First-principles data

HSE06 predicts that ZnInAlSe4 [I-4, #82] has a calculated bandgap energy of 2.5 eV.